DFT-r2SCAN run on C15 Al2Ca (space group Fd-3m, #227) (remark: not checked against measurements) finished: ballistic-limit conductance per cross-sectional area, current crossing the (001) plane = 0.650 ×10¹⁵ S/m², ballistic-limit conductance per cross-sectional area, current crossing the (110) plane = 0.642 ×10¹⁵ S/m², ballistic-limit conductance per cross-sectional area, current crossing the (111) plane = 0.599 ×10¹⁵ S/m², average Sharvin conductance per unit area over all plane orientations = 0.641 ×10¹⁵ S/m²
LAK + Boltzmann transport with a constant mean free path run on tetragonal HfAg (space group P4/nmm, #129), at the r2SCAN equilibrium geometry (remark: the same calculation in r2SCAN missed its lab check; a component's sign depends on the scattering that is assumed) finished: ordinary Hall effect (OHE) coefficient in a weak a-axis magnetic field at 295 K (negative for electrons) = 1.69 ×10⁻¹⁰ m³/C, low-field ordinary Hall coeff. (295 K, B ∥ c, n-type negative) = 0.769 ×10⁻¹⁰ m³/C, directionally averaged low-field Hall coefficient R_0 at T = 295 K = 1.38 ×10⁻¹⁰ m³/C